## hexagonal boron nitride, (C_{B}–H_{i}) defect complex, at the measured lattice, charge +1, spin 1/2, about C3v symmetry, nucleus: B with 3 N at 1.44 to 1.46 Å, 4.59 Å from the atom with the most spin, mean of 3 alike
r2SCAN on HSE06 geometries results
remark: this charge is never the stable one
boron-11 quadrupole coupling constant (QCC): 3.73 MHz
Voronoi spin population of the atom: 0.000 electrons